First-principles data

crystal, symmetry, functional, R(450 nm) [%], R(550 nm) [%], R(633 nm) [%], R(650 nm) [%]
ScRhSi3, Cmmm, r2SCAN, 46, 46, 45, 45
WMnP2, P63/mmc, r2SCAN, 48, 47, 48, 47
CsLiAuSb, R3m, r²SCAN+rVV10, 40, 36, 34, 33
LaPtCuGe2, P4/nmm, r2SCAN, 41, 48, 47, 46
Mo2Al8Si, C2/m, r2SCAN, 53, 51, 50, 49
PdPtSi2, P21/m, r2SCAN, 48, 43, 44, 44
Ba2SrAg3, P4/mmm, r2SCAN, 50, 38, 30, 29
Sr2Rh3ZnSn4, P-4m2, r2SCAN, 47, 53, 54, 55
MgAgZn, Imma, r2SCAN, 68, 70, 76, 76
PdSn, P63/mmc, r2SCAN, 58, 66, 63, 62
HfIrCu, Cmcm, r2SCAN, 47, 52, 58, 58
Zr9W4B, P63/mmc, r2SCAN, 56, 57, 58, 58
TiFeNiGa, F-43m, r2SCAN, 50, 50, 49, 50
AgZn2Al6, C2/c, r2SCAN, 88, 88, 88, 88
Ca2CuGeSi2, Fmmm, r2SCAN, 47, 43, 41, 40
Pd2RhSi, Fmmm, r2SCAN, 58, 59, 60, 60
CsTlPb, Cm, r2SCAN, 43, 46, 45, 44
ordered Ta0.375Nb0.625, P4/mmm, r2SCAN, 51, 47, 49, 52
Ga3Al11, Immm, r2SCAN, 88, 86, 85, 84
SrAu5Ge2, Immm, r2SCAN, 48, 59, 59, 58
BaZn2SnGe, I4mm, r2SCAN, 59, 52, 54, 54
CaPd2Al3, Cmcm, r2SCAN, 46, 50, 53, 54
cubic Laves phase ScIr2, -, r2SCAN, 72, 72, 69, 68
Pd6Sn2Te, P-62m, r2SCAN, 47, 55, 59, 61